Q: What does r2SCAN give for tetragonal lutetium copper silicide (LuCu2Si2) (I4/mmm) (relaxed using the r2SCAN functional)?
A: The Fermi velocity averaged over the Fermi surface is 8.76 ×10⁵ m/s.

Q: What does scalar-relativistic r2SCAN give for an isolated pair of neutral Ir and Bi atoms (lowest electronic state found)?
A: The highest occupied molecular orbital (HOMO) energy at r = 1.6 Å is -5.00 eV, the highest occupied molecular orbital (HOMO) energy at r = 1.8 Å is -5.05 eV, the highest occupied molecular orbital (HOMO) energy at r = 2 Å is -4.63 eV, the highest occupied molecular orbital (HOMO) energy at r = 2.2 Å is -4.45 eV and the highest occupied molecular orbital (HOMO) energy at r = 2.4 Å is -4.64 eV.

Q: What does r2SCAN give for titanium-doped HfO2 in the polar Pca2_1 phase, Ti on 6.25% of cation sites (σ = 0, Hf30Ti2O64 SQS (one configuration), homogeneous P reversal through P4_2/nmc) (remark: the same calculation in r2SCAN+rVV10 missed its lab check; real films switch at far lower fields)?
A: The forward intrinsic coercive field (maximum-slope estimate from the switching path) is 13.7 MV/cm and the intrinsic coercive field from the maximum slope of the switching path, backward is 19.8 MV/cm.

Q: What does r2SCAN-D4//ωB97X-D3(BJ) give for the gas-phase dissociative electron attachment e⁻ + NHMe → CH3 + NH⁻ (parent molecule: methylaminyl radical) (remark: not checked against measurements)?
A: The thermochemical threshold at 0 K is 2.92 eV.

Task: estimate the ωB97M-V//r2SCAN+rVV10 result for W(CO)6 adsorbed on Si0.5Ge0.5(100), with OH on each dimer's Si and H on its Ge, on alternate sides of the row (coverage 0.82 per nm², intact) (remark: not checked against measurements; one random arrangement of the alloy).
Answer: adsorption energy E_ads (negative = exothermic) -0.70 eV

Task: estimate the rev-vdW-DF2//r2SCAN+rVV10 result for the reaction Ru(cymene)(chd) → Ru(cymene)* + chd* (Ru(cymene)(chd) = (1,3-cyclohexadiene)(p-cymene)ruthenium) on bare Ru(0001) (1.01 nm² cell) (remark: not checked against measurements).
Answer: ΔE, separated reactants → adsorbed products, annealed surface -3.69 eV

Q: What does ωB97M-V//ωB97X-D3(BJ) give for the ionizing electron–BH(PH3) collision producing BH + PH3⁺ + 2e in the gas phase (remark: not checked against measurements)?
A: The thermochemical threshold at 0 K is 10.57 eV.

Task: estimate the ωB97M-V/SMD//B3LYP-D4 result for the aqueous-phase attack of the NH2O⁻ ion that cleaves the Si–N bond of SiF3-N(SiH3)2 (a cluster representing silicon nitride) (explicit solvation by 3 further H2O, 1 mol dm⁻³ etchant, by an associative mechanism) (remark: this method missed its lab check; rough, as its top isn't a saddle; ωB97M-V's Si-N barriers are far below those from measured etch rates).
Answer: largest free energy barrier at 25 °C measured from the reactants or any preceding minimum 273.7 kJ/mol and log10 of the per-bond transition state theory rate in s⁻¹ at 25 °C in 1 M etchant -35.2

Q: What does HISS give for the N_O defect in a-In-Zn-O (In/Zn = 2/1) (site: O, original bond lengths: O–Zn 1.94 and 2.03 Å, O–In 2.19 and 2.20 Å) (remark: a learned potential made the glass; not checked against measurements, and a related check on crystals missed; one site in one model)?
A: The trap depth E_c − E_t (+1/−1) is 0.97 eV and the trap level E_t − E_v (+1/−1) is 1.81 eV.

Task: estimate the B3LYP-D4/C-PCM result for the intermediate in the aqueous oxidation of the Ge-H bond of Ge(OH)3-H by H2O2 (3 further explicit waters, etchant at 1 mol/L, multistep oxidation; at this point: adduct).
Answer: Ge–H(leaving group) distance 1.540 Å

Task: estimate the ωB97X-D3(BJ) result for gaseous Ir(N2) (name: (dinitrogen)iridium).
Answer: vibrational zero-point energy 0.223 eV

Q: What does PBEsol give for the band of the Si-N stretch of NH2 bonded to Si (mixed with the motion of the slab's own bonds; one mode per cell) at the reacting site after the step N-H* + MoO2Cl2 → N-MoO2Cl* + HCl on NH2/H-terminated Si(100)-(2×1) (one of each per dimer, all NH2 on the same side of the dimer row) (cell covering 1.2 square nanometres) (remark: not checked against measurements; the product may have lower forms)?
A: The surface-normal component of the infrared intensity per cell is 2.7 km/mol.